First-principles data

A two-dimensional crystal of monoclinic PdPtCl4 (#7) (thickness 1 layer) was studied in PBE+D3(BJ), where its mean distance to the nearest neighbour equals 2.313 Å, its height between the outermost atoms equals 5.332 Å, its lattice constant a equals 6.338 Å and its lattice constant b equals 7.879 Å.